Calculated properties

When tetragonal KNdTe4 [P4/nbm, No. 125] is calculated with r2SCAN+rVV10, the density-of-states mass of conduction electrons is 2.5 m_0, the conduction-band effective DOS at 300 K is 9.7e+19 cm⁻³, the spacing of the two lowest CBs is 0.20 eV, the hole mass is 0.39 m_0, the hole density-of-states effective mass is 0.78 m_0 and the Nv at 300 K is 1.7e+19 cm⁻³.

When rhombohedral Ba(NH3)2Br2 [R-3m, No. 166] is calculated with r2SCAN+rVV10, the number of 4p electrons per bromine atom in filled states is 5.8 and the Br 4p-band center vs. VBM (occupied states) is -1.07 eV.

When orthorhombic Rb2CdTiS4 [Pmmn, No. 59] is calculated with r2SCAN+rVV10, the Ti–S nearest-neighbor distance is 2.22 Å, the Cd–S nearest-neighbor distance is 2.50 Å and the Rb–S nearest-neighbor distance is 3.28 Å.

We ran r2SCAN+rVV10 on Cs3HF2 [P-3m1] and found that its Cs–F nearest-neighbor distance is 2.99 Å and its Cs–H nearest-neighbor distance is 3.10 Å.

We ran DFT-HSE06 on monoclinic K2NpSbTe4 [P2/m, No. 10] and found that its calculated band-gap energy is 1.5 eV.

We ran DFT-r2SCAN on monoclinic AgCu4(AsO4)3 [C2/c, No. 15] and found that its modulus of rigidity (G) is 36.6 GPa, its Young's modulus E is 96.8 GPa, its Poisson ratio is 0.32, its density is 5.33 g/cm^3, its bulk modulus (K) is 74.1 GPa and its universal elastic anisotropy (AU) is 2.3.

When hexagonal Zr3Ti2In3 [P6_3/mcm, No. 193] is calculated with DFT-r2SCAN, the logarithmic volume derivative of the magnetic moment is 1.82 and the bulk modulus (K) is 104 GPa.

We ran DFT-r2SCAN on hexagonal Re2C [P6_3/mmc, No. 194] and found that its unscreened free-carrier plasma energy ħω_p is 6.20 eV, its smallest eigenvalue of the unscreened plasma frequency tensor is 5.10 eV, its lowest volume plasmon energy Ep is 11.46 eV, its interband absorption edge is 0.37 eV, its αs (opaque sample) is 48 % and its visible light transmission (VLT) through a 10 nm film is 23 %.